Simulation summary

| Compound | Symmetry | Case | Theory | Remark | Result |
|---|---|---|---|---|---|
| intermediate in the gas-phase ligand metathesis Co(CH2CHCH2)(CO)3 + AlH3 → CoH(CO)3 + AlH2(CH2CHCH2) | - | S = 0, old bonds retained and new bonds formed, not on the reaction path | PW6B95-D3(BJ)//ωB97X-D3(BJ) (ωB97X-V for some structures) | not checked against measurements | H − H(separated reactants) at 298 K -57.1 kJ/mol |
| tetragonal (P42/nmc) HfO2:Ca with Ca at a cation-site fraction of 6.25% and compensating V_O at an O-site fraction of 3.12% | - | +2% biaxial strain relative to the polar phase's (111) plane, lowest-energy orientation for this phase, one Hf30Ca2O62 SQS cell | DFT-PBEsol | not checked against measurements; the tetragonal cell is distorted, and is tetragonal only on average | calculated band gap (counting any defect levels) 4.11 eV |
| MoOCl2/MoSi2(10-11) (hexagonal phase, Si termination) | - | - | optB88-vdW//rev-vdW-DF2 | the same calculation in rev-vdW-DF2 missed its lab check on binding energies | ΔG of adsorption at 200 °C and a pressure of 10 Pa, harmonic adsorbate model -2.81 eV; ΔG of adsorption at 300 °C and a pressure of 10 Pa, harmonic adsorbate model -2.51 eV; ΔG of adsorption at 400 °C and a pressure of 10 Pa, harmonic adsorbate model -2.20 eV |
| H2O/2OH defect from one additional water molecule in reduced-density a-InGaZnO4 (5.24 g/cm³) | - | charge 0, as two hydroxyls, with O bonded to Zn at 2.11 Å, In at 2.19 Å, Zn at 2.23 Å, and O bonded to Zn at 1.95 Å, Zn at 1.95 Å | DFT-r2SCAN | a learned potential made the glass | highest defect-mode frequency in the harmonic, fixed-host approximation 3793 cm-1; Bader charge averaged over those O atoms -1.26 e |
| vacancy-compensated Gd-doped Pca2₁ Hf0.5Zr0.5O2, Gd on 6.25% of cation sites and vacancies on 1.56% of O sites | - | (111) film, in-plane biaxial strain +1%, a single quasi-random Hf15Zr15Gd2O63 configuration, best (lowest) unconstrained path found for reversing P in 32 f.u. | r2SCAN+rVV10 | not checked against measurements | energy barrier for polarization reversal 32.1 meV per formula unit |
| the sublimation 1/2 Ga2(NHtBu)2Cl4(s) → GaC4Cl2H10N(g) | - | molecular crystal, space group P21/c, 2 formula units per primitive cell | rev-vdW-DF2 | this method missed its lab check on differences between like compounds; this functional's sublimation energies depend on the pseudopotentials | magnitude of the static lattice energy (vibrations neglected) 176.3 kJ/mol; enthalpy of sublimation at 298 K 169.5 kJ/mol |
| LiPd2Sn | Fm-3m | - | RPBE | not checked against measurements; the lattice has imaginary phonons at 295 K in one or more functionals | squared Drude plasma energy 50.5 eV² |
| 4H-SiC | P63mc | B on C's site next to F on C's site, 4H polytype, charge +1, spin 1/2, on the quasi-cubic site of C and the quasi-cubic site of C, about C1 symmetry | DD-PBE0 on HSE06 geometries | this charge is never the stable one | total boron spin population 0.01 electrons; total carbon spin population 0.20 electrons; total fluorine spin population 0.11 electrons; total silicon spin population 0.67 electrons |
| attack of aqueous HF on SiH(GeH3)2–H (molecular model of SiGe) with Si–H bond rupture | - | 3 additional explicit water molecules, 1 M etchant, associative mechanism | ωB97M-V/SMD//B3LYP-D4 | this method missed its lab check | gas-phase electronic contribution to the activation free energy at 25 °C 80.9 kJ/mol; continuum solvation correction ΔΔG_solv to the free-energy barrier at 25 °C -32.5 kJ/mol; ΔZPE term of the free-energy barrier ΔG‡ at 25 °C -7.9 kJ/mol; thermal correction to ΔH‡ at 25 °C (ZPE not included) 3.1 kJ/mol; entropic contribution (−TΔS‡) to the Gibbs free energy of activation at 25 °C 43.1 kJ/mol |
| Mo growth on Mo(321) by thermal ALD, half-cycle A: MoO2I2, half-cycle B: Si2H6 | - | doses: 10 Pa for 2 s then 100 Pa for 10 s, with 5 s purges | a mean-field microkinetic model on rev-vdW-DF2 (worse than guessing on published processes) | this model missed its lab check; every site acts as a step edge in the model; some by-products' volatility is assumed; saturation is unsure, as dense layers rebuild the surface; no growth of Mo, with solid SiO2 favoured; that may be false, as this functional puts deposition too far uphill; the precursor alone deposits more if its residues can form a compound | net GPC (Mo, 300 °C) 0.00 atoms/nm² |
| CH2CCHCCH* on Al/Ni-terminated NiAl(110) | - | - | rev-vdW-DF2 | - | d(C_ads–Ni_surf), shortest 1.92 Å; d(C_ads–Al_surf), shortest 2.03 Å; longest carbon-hydrogen bond length in the adsorbate 1.10 Å; largest C-C bond length inside the adsorbate 1.46 Å |
| gaseous NbO2Cl⁺ | - | doublet, cation of: chlorodioxoniobium | ωB97X-D3(BJ) | - | Nb Hirshfeld charge 1.30 e; least positive Hirshfeld partial charge among the oxygen atoms -0.20 e; max. Hirshfeld charge on one O atom -0.08 e; Cl Hirshfeld charge -0.01 e; Hirshfeld spin density on Nb -0.10; min. Hirshfeld spin on one O atom 0.20 |
| polar orthorhombic (Pca21) Hf0.5Zr0.5O2 with Ce on 12.5% of the cation sites | - | stress-free, one quasi-random Hf14Zr14Ce4O64 cell | DFT-r2SCAN | not checked against measurements | Hill-averaged bulk modulus 207 GPa; G_VRH 101 GPa |
| clean Cu(111) | - | reaction Si(nPr)(OMe)3 → C6H15O3Si* + H* (by C-H scission; Si(nPr)(OMe)3 = trimethoxy(propyl)silane), lateral cell area: 1.48 nm² | r2SCAN+rVV10 | not checked against measurements | annealed-surface reaction energy, separated reactants to adsorbed products -0.72 eV |
| clean Ru(0001) | - | reaction [C4H9S]* + AlMe2(OiPr) → Me* + [C4H9S]AlMe(OiPr) (AlMe2(OiPr) = isopropoxodimethylaluminium) at a full inhibitor layer of butanethiol (bound by BuSH → C4H9S* + ½ H2; 5.7 per nm²), lateral cell area: 1.57 nm² | rev-vdW-DF2//r2SCAN+rVV10 | not checked against measurements | net reaction energy with reactants and products at infinite separation 1.61 eV |
| the transition state of the gas-phase oxidative addition RhCp + HI → RhHCpI | - | triplet path | ωB97X-D3(BJ) | - | imaginary frequency magnitude 496 cm-1; Hirshfeld partial charge summed over the first reactant's atoms -0.15 e; sum of atomic spin populations over the first reactant 1.90 |
| N on O's site in amorphous Ga-Zn oxide (Ga:Zn = 2:1) | - | at an O site originally bonded to Ga at 1.81 Å, Ga at 1.88 Å, Zn at 1.99 Å | DFT-HSE06 | a learned potential made the glass; not checked against measurements, and a related check on crystals missed; one site in one model | reaction energy for filling the oxygen vacancy with ½N2 (charge state 0 → -1, Fermi level at the CBM, negative if favorable) -0.18 eV; reaction energy for filling the oxygen vacancy with ½N2 (charge state +2 → -1, Fermi level at the CBM, negative if favorable) -0.37 eV |
| H2O on Rh(111) with 11.9 preadsorbed O atoms per nm² | - | simulation cell of 1.01 nm² in the surface plane | RPBE//rev-vdW-DF2 | the same calculation in rev-vdW-DF2 missed its lab check on clean surfaces | adsorption energy E_ads (negative = bound) -0.21 eV; change in E_ads with respect to the pristine surface (positive = less strongly bound) -0.14 eV |
| metathesis reaction SiCl4 + Al(C2H5)3 → SiCl3CH2CH3 + Al(C2H5)2Cl in the gas phase | - | - | CCSD(T)//ωB97X-D3(BJ) | not checked against measurements | ΔH_rxn at 298 K -116.5 kJ/mol |
| amorphous phase of In-Ga-Zn-O with 2:1:2 cation stoichiometry | - | In atom (neighbours O at 2.07, 2.10, 2.14, 2.16 and 2.24 Å; nearest metal In at 3.28 Å; 3.49 Å from the defect) at an O vacancy (charge +1; the missing O was bonded to 2 In, 1 Ga and 1 Zn; nearest metals Zn at 1.9 Å, In at 2.2 Å, Ga at 2.4 Å, In at 2.6 Å and Zn at 3.1 Å) | DFT-r2SCAN | a learned potential made the glass; it may ionize in a larger cell; this form is never the stable one in HSE06 | s-like net spin within the atom's PAW radius 0.004 electrons; p-projected spin density integrated over the atomic PAW sphere 0.000 electrons; local d spin magnetization in the PAW sphere 0.001 electrons |
| beta-Si3N4 | - | H interstitial defect adjacent to a substitutional Ti impurity at the Si site (H_i–Ti_Si), charge +1, C1 symmetry, local vibrational mode: the 2nd highest of 4, a bend or wag of H across its bond to N | HSE06 at r2SCAN's lattice | - | mode frequency (harmonic) 1383 cm-1 |
| CoCp(CO)2 adsorbed on amorphous Al2O3 with 7.2 OH per nm² | - | not dissociated, surface concentration 0.90E14 cm-2 | HSE06-D3//r2SCAN+rVV10 | not checked against measurements; one small patch, and a learned potential made the glass; the surface is metastable, as it has a lower form | adsorption energy (negative if bound) -0.91 eV |
| Zr⁻ + O channel of DEA to gaseous ZrO | - | - | ωB97M-V//ωB97X-D3(BJ) | not checked against measurements; a ground state's spin is unsure; spin-contaminated; an atom's spin-orbit lowering may be too small | reaction threshold energy from thermochemistry at 0 K 7.31 eV |
| (2×1)-reconstructed Si(100) surface with each dimer capped by one NH2 and one H and all NH2 on the same side of the row | - | band of the Hf-Cl stretch of Cl bonded to Hf (mixed with the motion of the slab's own bonds; the lower in wavenumber of 2 such; one mode per cell) at the reacting site after the step N-H* + HfCl4 → N-HfCl3* + HCl, lateral cell size 1.2 nm² | r2SCAN+rVV10 | the product may have lower forms | average bond length for the stretching mode 2.406 Å; Cartesian interatomic force constant along the bond 9.0 eV/Å² |
| 5-fold site on the GaF3(01-12) surface | - | reaction Ga* + F* + H(Me2amd)(g) → Ga(Me2amd)* + HF(g) (Me2amd = N,N'-dimethylacetamidinate) at a top Ga atom (originally bonded to 5 F), lateral cell area of 2.01 nm² | HSE06-D3(BJ)//r2SCAN+rVV10 | not checked against measurements | reaction energy of the ligand's uptake -1.48 eV |
| reaction BCl3(g) + Si2H6(g) → BCl2SiH3(g) + SiH3Cl(g) | - | - | transition-state theory with Eckart tunneling on CCSD(T)//ωB97X-D3(BJ) | not checked against measurements | log10 of the high-pressure-limit rate constant (cm³ molecule⁻¹ s⁻¹) at 100 °C -38.3; log10 of the high-pressure-limit rate constant (cm³ molecule⁻¹ s⁻¹) at 200 °C -33.3; log10 of the high-pressure-limit rate constant (cm³ molecule⁻¹ s⁻¹) at 300 °C -29.9; log10 of the high-pressure-limit rate constant (cm³ molecule⁻¹ s⁻¹) at 400 °C -27.6 |
| Ru substituting for Al at the Σ5 (310)[001] symmetric tilt grain boundary in L12 Al3Sc | - | substituting for Al 0.4 Å from the boundary plane, one solute atom per 1.06 nm² | DFT-r2SCAN | not checked against measurements | segregation energy E_seg (zero: solute substituting in bulk Al3Sc, negative: bound) -0.61 eV |
| one Mo atom on free-standing pristine monolayer 1H-MoSe2 | - | where it lands, in a periodic sheet of 81 atoms | HSE06+rVV10 on r2SCAN+rVV10 geometries | - | highest occupied level relative to vacuum on the atom side -4.31 eV; E_LUMO − E_vac (atom side) -3.76 eV |
| gas-phase reaction PH3 → PH2 + H | - | - | CCSD(T)//PBE0-D3(BJ) | - | bond-breaking enthalpy at 298 K 342.1 kJ/mol |
| bare W(110) | - | (cyclopentadienyl)tris(dimethylamido)hafnium adsorbed on a full inhibitor layer of pyrrole (bound by pyrrole → C4H4N* + ½ H2; 4.7 per nm²), 1.48 nm² cell | r2SCAN+rVV10 | - | d(C_mol···H_inh), shortest 2.42 Å; height of the precursor Hf atom above the topmost heavy atom of the undisturbed layer 2.0 Å; adsorbate net charge from Bader analysis -0.01 e |
| Ge | Fd-3m | interstitial H at the coherent twin boundary on (111), charge +1, relative to its lowest site in the bulk | PBEsol on rescaled r2SCAN geometries (VASP) | not checked against measurements | site energy ΔE for 2-fold Ge coordination, 0.0 Å from the central plane of the planar defect -0.102 eV |
| the reaction Ni(iPr-amd)* + H* → Ni* + HiPr-amd* on Ni/Si-terminated NiSi(111) | - | HiPr-amd: N,N'-diisopropylacetamidine, iPr-amd: N,N'-diisopropylacetamidinate | harmonic transition-state theory on rev-vdW-DF2 | this method missed its lab check on barriers; no saddle was found on the path | 200 °C forward rate constant per site at unit coverages, log10(k/s⁻¹) -7.2; 300 °C forward rate constant per site at unit coverages, log10(k/s⁻¹) -3.4; 400 °C forward rate constant per site at unit coverages, log10(k/s⁻¹) -0.7; log10(k_rev/s⁻¹) at 300 °C, per site at unit coverages 1.4 |